{"compound": "monoclinic LiB4N4", "space_group": "C2/m", "method": "r2SCAN+rVV10", "heat of formation [eV atom⁻¹]": -1.25}
{"compound": "orthorhombic TiO5S", "space_group": "Pnma", "method": "HSE06 hybrid DFT", "heat of formation [eV atom⁻¹]": -2.15, "experiment": "TiO5S (phase not stated): formation enthalpy -2.4238 eV/atom (298 K)"}